Calculated properties

## Cr$_{3}$WB$_{4}$ in Imm2, #44
r2SCAN results
average Bader volume of W: 12.6 Å³
average Bader volume of Cr: 8.8 Å³
average Bader volume of B: 8.0 Å³

## VKCl$_{4}$ in I4$_{1}$/amd, #141
r²SCAN+U+rVV10 results
average Bader volume of K: 20.5 Å³
average Bader volume of V: 11.1 Å³
average Bader volume of Cl: 36.7 Å³

## Ta$_{4}$AgSe$_{6}$S$_{2}$ in C2/m, #12
r²SCAN+rVV10 results
average Bader volume of Ag: 18.9 Å³
average Bader volume of Ta: 13.8 Å³
average Bader volume of Se: 25.4 Å³
average Bader volume of S: 23.7 Å³

## In$_{7}$Rh$_{5}$ in I4mm, #107
r2SCAN results
average Bader volume of Rh: 19.6 Å³
average Bader volume of In: 19.8 Å³

## KZrCl14 in P1
r²SCAN+rVV10 results
average Bader volume of K: 21.2 Å³
average Bader volume of Zr: 11.9 Å³
average Bader volume of Cl: 29.9 Å³

## La-123 (Cu$_{3}$LaBa$_{2}$O$_{7}$)
r2SCAN results
average Bader volume of Ba: 22.0 Å³
average Bader volume of La: 17.0 Å³
average Bader volume of Cu: 10.7 Å³
average Bader volume of O: 12.3 Å³

## Pb$_{3}$O$_{2}$Br$_{2}$ in Pnma, #62
r²SCAN+rVV10 results
average Bader volume of Pb: 25.8 Å³
average Bader volume of O: 13.8 Å³
average Bader volume of Br: 35.5 Å³

## Cu$_{2}$Mg$_{2}$SbAs in Pm, #6
r2SCAN results
average Bader volume of Mg: 6.2 Å³
average Bader volume of Cu: 17.9 Å³
average Bader volume of Sb: 33.0 Å³
average Bader volume of As: 28.9 Å³

## Al$_{2}$ZrSc in Amm2, #38
r2SCAN results
average Bader volume of Sc: 12.8 Å³
average Bader volume of Zr: 19.4 Å³
average Bader volume of Al: 23.5 Å³

## InNi$_{6}$Ca$_{12}$ in Im-3, #204
r2SCAN results
average Bader volume of Ca: 18.3 Å³
average Bader volume of Ni: 35.2 Å³
average Bader volume of In: 67.5 Å³

## Ti2FeNi in P4/mmm
r2SCAN results
average Bader volume of Ti: 10.0 Å³
average Bader volume of Fe: 16.4 Å³
average Bader volume of Ni: 16.8 Å³

## GaSr$_{2}$ in I4/mmm, #139
r²SCAN+rVV10 results
average Bader volume of Sr: 28.4 Å³
average Bader volume of Ga: 53.5 Å³